First-principles data

When monoclinic Mo3Ta3C5N (P2) is calculated with OFR2 (remark: doubtful: it includes the strain energy of another functional's geometry), the energy of mixing from TaMoN2 and TaMoC2 in the Pmm2 structure is -44.37 meV/atom.